Calculated properties

When solid Cu(C7H11N2)(C6H12) (C7H11N2 has SMILES CC([NH-])=CC1=NCCC1, C6H12 has SMILES C=CC(C)(C)C) (molecular crystal, P212121, Z = 4 (primitive cell)) is calculated with r²SCAN+rVV10//rev-vdW-DF2 (remark: the same calculation in rev-vdW-DF2 missed its lab check on differences between like compounds), the subl. enthalpy (298 K) is 113.9 kJ/mol.
When solid Ga(C8H14NO)(NMe2)2 (C8H14NO has SMILES CC([O-])=CC(C)=NC(C)C) (molecular crystal in the P21/c structure, primitive cell of 4 formula units) is calculated with r²SCAN-D4//rev-vdW-DF2 (remark: the same calculation in rev-vdW-DF2 missed its lab check on differences between like compounds), the subl. enthalpy (298 K) is 109.5 kJ/mol.